Simulation summary

compound  symmetry  case  theory  ΔH relative to P3m1 [meV per atom]
Zn2SSe  P-4m2  at 3 GPa  Stillinger-Weber (force field)  3.18
Y2CdSe4  P-6m2  at 1.5 GPa  revPBE  -52.35